Computed values

Q: What does rev-vdW-DF2 give for the dissociation of MoP(PF3)2* into MoP(PF3)* and PF3* on Mo/N-terminated β-Mo2N(001) (remark: the barrier may be too low, as DFT didn't follow the whole path)?
A: The Mo-P bond length in the transition state (breaking bond) is 3.45 Å, the magnitude of the TS imaginary frequency with the slab atoms held fixed is 40 cm^-1, the net charge on the adsorbate at the saddle point (Bader partitioning) is -0.98 e and the ZPE(TS) − ZPE(reactant state) is -0.04 eV.

Task: estimate the r2SCAN+rVV10 result for the reaction Mg-O-H* + SiH3(NiPr2) → Mg-O-SiH3* + HNiPr2 (next cycle's ligand exchange; following O-H* + MgCp2 → O-Mg(C5H5)* + CpH and then O-Mg(C5H5)* + H2O → O-Mg(OH)* + CpH; the grafted Mg is bonded to two O and one OH of the surface) on α-cristobalite SiO2(101) with 4.9 single silanols per nm² (1.63 nm² cell) (remark: the reference surface relaxed to a lower form; the starting fragment isn't quite the equation's; the surface rearranged as it relaxed).
Answer: d_Si–O (newly formed bond, final state) 1.68 Å

Q: What does PBE0-D3(BJ) on r2SCAN+rVV10 geometries give for one H2 molecule in Si-rich hydrogenated amorphous silicon nitride (a-SiN:H, 13 at.% H, Si52N56H16 supercell) (lowest-energy site in one cell, centered 2.73 Å from the nearest atom of the pristine glass, shortest H–H contact 2.65 Å) (remark: not checked against measurements; the glass is a bond-switching model)?
A: The E_sol (vs. free gas, < 0 if bound) is -0.19 eV.

Q: What does LC-ωPBE-D3(BJ)/SMD//B3LYP-D4 give for the aqueous cleavage of the Si-Si bond of SiF3-Si(OH)3 (a cluster model of silicon) by F⁻ (3 further explicit waters, etchant at 1 mol/L, associative path) (remark: this method missed its lab check; the change with temperature is unreliable)?
A: The log10 of the Eyring rate constant per bond (s⁻¹) at 80 °C and 1 M etchant is -4.4.

Task: estimate the harmonic transition-state theory on optB88-vdW//rev-vdW-DF2 result for the elementary step SiH3CH3* → SiH2CH3* + H* on tetragonal MoSi2(112) (Si termination) with PF3 pre-adsorbed at 4.0 per nm² (surface cell area 1.24 nm²) (remark: the same calculation in rev-vdW-DF2 missed its lab check on clean surfaces' barriers; the surface itself rearranges; the layer rearranges into a lower form than its reference; the layer has a lower arrangement that the search missed; counts from the reactant's rearranged layer; the top may be too high, as its layer is in a higher form than the reactant's; the search may have missed a lower arrangement of the layer; only an estimate, as no saddle converged).
Answer: log10 kf(200 °C) in s⁻¹ 1.1, log10 kf(300 °C) in s⁻¹ 3.0 and log10 kf(400 °C) in s⁻¹ 4.4

Task: estimate the RPBE on PBEsol geometries result for Ta-site In impurity at the screw dislocation (b = 1/2⟨111⟩) in Ta (space group Im-3m, no. 229) (dislocation with b = 1/2⟨111⟩ lying along ⟨111⟩, defect–image distance 8.5 Å along the line) (remark: the same calculation in r2SCAN missed its lab check).
Answer: binding energy to the dislocation (positive = attractive) 0.06 eV

Q: What does r2SCAN on HSE06 geometries give for the aluminum–nitrogen complex (Al_B–N_B) in h-BN (at the measured lattice, charge -1, spin 1/2, about C1 symmetry, nucleus: Al with 3 N at 1.80 Å, part of the defect, 2.41 Å from the atom with the most spin) (remark: this charge is never the stable one; a lower, rearranged state exists)?
A: The quadrupole coupling constant CQ(²⁷Al) is 6.41 MHz and the spin density integrated over the atom's Voronoi cell is 0.247 electrons.

Task: estimate the LAK on r2SCAN geometries result for an O atom (bonded to 3 In and 1 Ga; 3.10 Å from the defect) at an O vacancy with one H 2.8 Å away (charge -1; as H on metal; the missing O was bonded to 1 In, 1 Ga and 2 Zn; the metals nearest to the vacant site are Ga at 1.5 Å, In at 1.8 Å, Zn at 2.7 Å, Zn at 2.9 Å and Zn at 3.0 Å) in amorphous In-Ga-Zn oxide (In:Ga:Zn = 3:1:2) (remark: such values missed their lab check; a learned potential made the glass; it may ionize in a larger cell; metals trap two of the electrons, and in HSE06 such forms are almost never as stable as charge +1).
Answer: electric quadrupole coupling constant C_Q of the O-17 nucleus -2.92 MHz

Task: estimate the ωB97X-D3(BJ) result for gaseous Pt(CO)3(NMe3)⁻ (doublet, in loosely held pieces, anion of: tricarbonyl(trimethylamine)platinum).
Answer: stockholder (Hirshfeld) charge on Pt -0.01 e and Hirshfeld atomic spin population of platinum 0.17

Task: estimate the ωB97M-V/SMD//B3LYP-D4 with no outer waters result for the aqueous conversion of [Sn(C6H4O7)(H2O)]²⁻ (distorted seesaw, singlet, ligand bound by 1 alcohol O and 2 carboxyl O) to [Sn(C6H4O7)]²⁻ (trigonal pyramidal, singlet, ligand bound by 1 alcohol O and 2 carboxyl O) (balanced by liquid water; ligand, in any protonation state: citrate) (remark: not checked against measurements).
Answer: change in standard Gibbs free energy at 25 °C 13.6 kJ/mol

Q: What does r2SCAN on HSE06 geometries give for the lutetium–titanium complex (Lu_Hf–Ti_Hf) in monoclinic HfO2 (charge 0, spin 1/2, about C1 symmetry, nucleus: O with 1 Ti at 2.08 Å and 2 Hf at 2.23 to 2.27 Å, with the most spin)?
A: The ¹⁷O CQ is -11.3 MHz and the spin density integrated over the atom's Voronoi cell is 0.701 electrons.

Q: What does PBEsol give for perovskite-type SrTiO3 co-doped on the Ti sublattice with 1 In and 1 Nb per 8 formula units (minimum-energy configuration among those sampled, fully optimized, P1 symmetry, a ≤ b ≤ c in pseudocubic notation) (remark: the same calculation in r2SCAN+rVV10 missed its lab check; the cell is polar, so this may be a frozen ferroelectric's response; omits the quantum motion that keeps real SrTiO3 non-polar)?
A: The soft-mode wavenumber along a is 41 cm^-1, the soft-mode frequency along the b axis is 84 cm^-1, the soft-mode wavenumber along c is 125 cm^-1, the soft-mode fraction of the ionic dielectric tensor component ε_ion,aa is 0.12, the fractional soft-mode contribution to ε_ion along b is 0.19 and the soft-mode share of the c-axis lattice permittivity is 0.12.

Task: estimate the HSE06 on r2SCAN geometries result for wz-CdS (P6_3mc) with 2.78% Cl substitution on the S sublattice, 5.5×10²⁰ cm⁻³ (periodic dopant array, charge state q = 0, cell fixed to the undoped r2SCAN+rVV10 lattice, no SOC) (remark: not checked against measurements).
Answer: Fermi level relative to the conduction band minimum in the rigid-band model of the undoped host with the same number of electrons 0.954 eV and rigid-band density of states at the Fermi level of the undoped host at the same electron concentration 1.2e+21 per eV per cm³

Q: What does PBEsol ΔSCF on r2SCAN+rVV10 geometries give for a Si atom (in Cl2HSi; bonded to H and 2 Cl, and to O of the surface) of reacted SiHCl3 (split into Cl2HSi (on O) and Cl (on Zn)) on fluorinated wurtzite ZnO(10-10), with 11.9 F per nm² (coverage 0.75 per nm²) (remark: not checked against measurements; the surface is metastable, as it has a lower form; other products may be lower)?
A: The ΔBE(Si 2p3/2) vs. Si bonded to H and 3 Cl in SiHCl3(g) is -0.22 eV.

Q: What does HSE06 on r2SCAN geometries give for a Ga atom (bonded to 5 O; 3.70 Å from the defect) at an O vacancy (charge 0; the missing O was bonded to 3 Ga; nearest metals Ga at 1.5 Å, Ga at 1.8 Å, Ga at 2.4 Å, Ga at 2.9 Å and In at 3.6 Å) in amorphous In-Ga oxide (In:Ga = 1:5) (remark: such values missed their lab check; a learned potential made the glass)?
A: The ⁷¹Ga QCC (C_Q) is 19.2 MHz.

Task: estimate the PBEsol + Landauer transport result for copper incorporated on the ruthenium sublattice at the Σ5 (210) symmetric tilt grain boundary about [001] in CsCl-type RuAl (GB solute coverage = 0.84 atoms nm⁻²) (remark: the same calculation in r2SCAN missed its lab check on pure metals' clean boundaries; the solute hardly binds there; the solute's site lies off the boundary plane; may not be converged).
Answer: increase in resistance-area product over the clean boundary 0.11 fΩ m², resistance-area product 1.81 fΩ m², mean electron reflectance 70.8 % and area-normalized Landauer conductance 0.3909 ×10¹⁵ S/m²